Crystal  Space group  System  Theory  Result
YCr6Ge6  P6/mmm  (10-11) surface, 11.6 Å film  DFT-HSE06  density of electronic states g(E) within roughly 0.2 eV on either side of the Fermi level 0.413 states/eV per atom
orthorhombic Ti₆V₆Mn₂Cu  Fmmm  -  HISS  density of electronic states g(E) within roughly 0.4 eV on either side of the Fermi level 0.765 states/eV per atom